First-principles data

- Lu2Fe9Ga (P-6m2): r²SCAN magnetization M 1.8 Bohr magnetons per atom